DFT results

anatase TiO2, Ti vacancy, lowest-energy configuration for each charge state | HSE06 hybrid DFT (remark: an unsure charge correction; a doubtful state; the supercell may bias an open shell's anisotropy; not checked against measurements) | CTL (0/-4) from the valence band edge at +1% strain, [100] uniaxial loading, most favourable orientation 1.848 eV